The (010) surface of B3AlP2As2 in Cm (5.1 Å film) was studied in DFT (PBEsol), where its work function equals 5.26 eV.